Calculated properties

Compound  Symmetry  Theory  Pressure derivative of the band gap [meV/GPa]  Theoretical derivative of the band gap with respect to ln V [eV]  Theoretical derivative of the smallest direct gap with respect to ln V [eV]  Hydrostatic bulk modulus [GPa]
Sr5V3O12F (strontium vanadate fluoride)  P63/m  r2SCAN meta-GGA  11.7  -0.88  -0.91  75.6